orthorhombic V4W4Sn in Imm2, orthorhombic was studied in r²SCAN (remark: doubtful), where its energy of mixing from V8Sn and W8Sn in the I4/mmm structure equals -24.54 meV/atom.